| crystal | space group | case | theory | remark | result |
|---|---|---|---|---|---|
| adsorbate-free Ti(0001) surface | - | ordered monolayer of the thiol C4H10S (R-SH → RS* + ½ H2, R = butyl), 3.85 molecules/nm², 2 per cell | optB88-vdW on rev-vdW-DF2 geometries | not checked against measurements; r2SCAN+rVV10's magnetism here may be an artefact; noisy by about 0.05 eV | WF of the uncoated surface 4.58 eV |
| non-crystalline Hf2Si2O5N2 | - | reaction Si-N + HCl → Si-Cl + H-N of one molecule with one Si-N bond, cleavage of one typical 1.72 Å bond between the attacked Si (bonded to 2 O, 2 N) and N (bonded to 3 Si, at 109° and 128° to the cleaved bond) | PBE0-D3(BJ) on r2SCAN+rVV10 geometries | barely checked against measurements; a learned potential made the glass; other bonds change too; probably about 0.2 eV too low, to judge by coupled cluster on molecules; the search is unsure in glasses with a metal; includes the molecule's move from another atom, where it may react more easily; the attacked bond doesn't fully break | activation energy relative to the molecule's lowest-energy state next to the bond 0.22 eV |
| oxygen interstitial (O_i) in the vicinity of the SiO2–4H-SiC(1-100) interface | - | 0.0 Å into 4H-SiC from interface 2, bonded to 1 C + 1 Si at charge +1 and to 2 Si at charge -2 | HSE06 | one site in one model; a metastable level; its rebonding leaves an atom further out short of a bond; its depth differs with its charge; this method missed its lab check; includes rebonding | vertical transition level for charge -1 to 0 above the VBM of 4H-SiC 0.41 eV; energy gained by relaxing the defect in charge state 0 from the geometry of charge state -1 2.70 eV; 1D configuration coordinate offset ΔQ, charge states 0/-1 19.5 amu^½ Å |
| HfSiO4 | I41/amd | La on Hf's site next to P on Si's site, charge -1, spin 1/2, about C1 symmetry, nucleus: O with 1 P at 1.68 Å and 2 Hf at 2.11 to 2.18 Å, 1.68 Å from the atom with the most spin | r2SCAN on HSE06 geometries | this charge is never the stable one | CQ(¹⁷O) -4.21 MHz; Voronoi spin population of the atom 0.154 electrons |